First-principles data

Within scalar-relativistic ωB97M-V, an isolated system of one neutral sulfur atom and one neutral rhodium atom (lowest electronic state found, relative to the separated-atom limit) (remark: not checked against measurements) is found to have a pair interaction energy at an interatomic distance of 1.2 Å of 35.29 eV, a pair interaction energy at an interatomic distance of 1.3 Å of 20.38 eV, a pair interaction energy at an interatomic distance of 1.4 Å of 10.98 eV, a pair interaction energy at an interatomic distance of 1.5 Å of 4.962 eV, a pair interaction energy at an interatomic distance of 1.6 Å of 1.132 eV and a pair interaction energy at an interatomic distance of 1.8 Å of -2.637 eV. Within scalar-relativistic MP2, an isolated pair of neutral He and Ba atoms (lowest electronic state found, relative to the separate atoms) (remark: not checked against measurements) is found to have a pair interaction energy at an interatomic distance of 0.1 Å of 7462.6 eV, a pair interaction energy at an interatomic distance of 0.125 Å of 5175.4 eV, a pair interaction energy at an interatomic distance of 0.15 Å of 3796.8 eV, a pair interaction energy at an interatomic distance of 0.2 Å of 2263.2 eV, a pair interaction energy at an interatomic distance of 0.25 Å of 1444.3 eV and a pair interaction energy at an interatomic distance of 0.3 Å of 965.0 eV.